{"formula": "BaSiSe₃", "sg": "P2₁/c, monoclinic", "xc": "r2SCAN+rVV10", "hole mass (along b) [m_e]": 1.7, "hole mass (at 16° from the normal to the ab plane) [m_e]": 1.9, "hole mass (at 16° from a) [m_e]": 4.0}